| compound | space group | case | functional | remark | result | experimental value |
|---|---|---|---|---|---|---|
| orthorhombic vanadium tungsten cobalt silicide (VWCo2Si2) | Pmc2_1 | Ni dopant on a Co site (12-fold site), 25% Ni substitution | DFT-PBEsol | - | a 3.538 angstrom; unit cell dimension b 6.831 angstrom; c lattice constant 5.969 angstrom; average distance from the dopant site to its 12 nearest neighbors 2.578 angstrom; per-atom volume change ΔV/V0 0.417 % | - |
| indium antimonide (InSb) | - | neutral antisite Sb on the In sublattice, 32 atoms per supercell | DFT (LDA) | doubtful: the moment doesn't fit the electron count, so bands are partly filled on this k-mesh | total spin magnetic moment of the cell 0.741 Bohr magnetons; max. atomic spin moment ms 0.143 Bohr magnetons | - |
| Ge5Si3 | Cm | neutral Ge vacancy (site 2 of 5), 32-atom cell | GFN1-xTB (tight binding) | - | calculated HOMO-LUMO gap 0.000 eV | - |
| trigonal TaSiC2 | P3m1 | neutral Si vacancy (site 2 of 4), 48 atoms per supercell | DFT-PBEsol | - | DOS near EF (about ±0.4 eV) 0.315 states/eV per atom | - |
| cubic TiCo intermetallic | Pm-3m | - | optB88-vdW | doubtful | total magnetic moment per atom 0.29 Bohr magnetons per atom | - |
| monoclinic ordered Sb2Se0.5Te2.5 | Cm | (010)-oriented surface, 8.5 Å thick film | DFT-PBE | - | mean nearest-neighbour distance 2.769 angstrom; distance between the top and bottom atomic planes of the slab 9.292 angstrom; min. internuclear distance 2.585 angstrom | - |
| bcc In | - | Bi on a lattice site, 1 out of 32 | vdW-DF-cx | doubtful | DOS near EF (about ±0.4 eV) 0.552 states/eV per atom | - |
| Ti2GeSi3 | P2/c | (001) surface, 6.4 Å film | DFT-PBE | doubtful: it includes the strain energy of another functional's geometry | surface energy σ 1.74 J/m² | - |
| Cd3In2SnO8 | Cm | - | HSE06@PBE | - | calculated energy band gap 1.66 eV | - |
| triclinic Ni4P2SbAsS4 | P1 | - | SevenNet-l3i5 (machine-learned potential) | - | E_f -0.34 eV per atom | - |
| monoclinic TaNbCN | Cm | - | DFT-PBE | - | V/N 11.2 A^3/atom | - |
| rhombohedral GeSb2Te4 | R3m | two-dimensional crystal, 1-layer | vdW-DF-C09 | doubtful | E_vac − E_VBM 4.67 eV | - |
| trigonal ordered Hg0.25Mg0.75S0.5Te0.5 | P3m1 | (11-20)-oriented surface, 6.5 Å thick film | PET-OMat-S+D3(BJ) (machine-learned potential) | - | surface energy σ 0.43 J/m² | - |
| C40 TaSi2 | - | (0001)-oriented surface, 8.7 Å thick film | revPBE | - | calculated energy band gap 0.00 eV | bulk TaSi2 (P6222): band gap = 0 eV (a metal, no gap) |
| Pt2GeSi | P21/m | (010) surface, 7.3 Å film | DFT-PBEsol | - | E_vac − EF 4.83 eV | - |
| monoclinic ordered PtNiGe0.75Si1.25 | Pm | - | DFT-PBE | - | DOS near EF (about ±0.4 eV) 0.292 states/eV per atom | - |